Task: estimate the PBEsol result for TiPt2O6 (P-31m).
Answer: atomic volume 10.5 Å³ per atom

Q: What does HSE06 give for Sc2ZnAl (P4/mmm, tetragonal) (remark: without LO-TO splitting)?
A: The ω_max(Γ) is 278 1/cm.